Calculated properties

- AlAsGaP in R3m: PBEsol+D3 cell volume per atom 21.4 Å³/atom
- VWN in P4/nmm: PET-OMAD-S (machine-learned potential) cell volume per atom 10.9 Å³/atom
- Ta2AsP in Imm2: PET-OMAD-S (machine-learned potential) cell volume per atom 16.3 Å³/atom
- AsGa₇P₆ in Imm2: PBE cell volume per atom 21.2 Å³/atom